(11-20)-oriented wurtzite indium arsenide surface in P63mc, no. 186, d_slab = 10.7 Å by HSEsol → electron affinity (EA) 4.08 eV [measured: InAs (cubic, F-43m): electron affinity 4.9 eV]
HgGeCl6, 2D slab by r²SCAN → VBM depth below vacuum 7.81 eV
SnSi5 (tin silicide) in Imm2, no. 44, (010) surface, 17.8 Å thick hydrogen-passivated film by r²SCAN → slab thickness between the outermost non-H nuclei 16.10 Å, d_min (non-H atoms only) 2.344 Å
Pb2SnSe3 (lead tin selenide) in Immm, no. 71, (100) surface, d_slab = 4.3 Å by RPBE (remark: doubtful: it includes the strain energy of another functional's geometry) → surface formation energy 0.13 J/m^2
TiCd in P4/nmm, (100) surface, 7.2 Å film by PET-OMat-S (machine-learned potential) → surface formation energy 1.26 J/m^2
BTO in Amm2, no. 38, neutral Ba vacancy, -2.4% biaxial strain in the (001) plane, 30-atom supercell by PBEsol → mean outward relaxation of the nearest neighbours around the defect 0.031 Å, largest displacement of a host atom 0.101 Å
AlSb, (110) film, about 13 Å thick, with P for the outermost Sb by PBEsol → VBM depth below vacuum 4.94 eV
Li2AgGe (lithium silver germanide) in Fm-3m, no. 225, (110) surface, d_slab = 6.6 Å by r²SCAN → calculated band gap 0.00 eV
(111)-oriented germanium-I surface, 6.6 Å thick hydrogen-passivated film by PBEsol → electron affinity (EA) 3.93 eV
TaMoS2Se2 in P-6m2, no. 187, Bi-on-Ta substitution, substitution level 1/4 by optB88-vdW → density of states within about 0.4 eV of the Fermi energy 0.245 states/eV per atom
ZrTiSi2 (zirconium titanium silicide) in Pmn21, no. 31 by PBE → ΔE_f -0.84 eV/atom
Na2HgO2 in I4/mmm, (110) surface, 7.4 Å film by HSE06@PBE → electron affinity (EA) 2.74 eV
TaVSe8 (tantalum vanadium selenide) in P422, no. 89 by PBE → ΔE_f -0.45 eV/atom
lithium thioindate, (11-20)-cut slab, film thickness ~8 Å, plane indexed on the ordered lattice, Se replacing the outermost S atoms by HSE06@PBE → electron affinity (EA) 3.58 eV
In2AlAs3 (indium aluminum arsenide) in I-4m2, no. 119 by SevenNet-l3i5 (machine-learned potential) → V/N 27.6 Å³/atom
Bi7Si (bismuth silicide) in Pm-3m, no. 221 by RPBE (remark: doubtful: it includes the strain energy of another functional's geometry) → mixing energy relative to Si and Bi in the Pm-3m structure 129.4 meV/atom
ZnBi2Te4 (zinc bismuth telluride) in R-3m, no. 166 by HSE06 (remark: doubtful: the step to a band edge, which was taken from another method's bands, may not hold here) → calculated minimum direct band gap 0.669 eV
Sc2AlN3 (scandium aluminum nitride) in I4/mmm, no. 139 by PBE → calculated minimum direct band gap 0.440 eV
NbPbS2 in P63/mmc, Te substituting for S, 1 in 16 by r²SCAN → ΔE_sub 1.62 eV
K2Au3 intermetallic in Immm, no. 71 by PBEsol → density of states within about 0.2 eV of the Fermi energy 0.209 states/eV per atom
Al8Te4Se3S, 2D slab by LDA (remark: doubtful) → VBM depth below vacuum 5.29 eV
argutite (germania), (001) surface, d_slab = 5.8 Å by PBE+D3 → VBM depth below vacuum 8.06 eV
(010)-oriented Al2GeSiO7 surface in Cm, no. 8, d_slab = 7.8 Å by MACE-MPA-0+D3(BJ) (machine-learned potential) → surface formation energy 1.84 J/m^2
GeSe, sheet by HSE06@PBE → calculated band gap 1.67 eV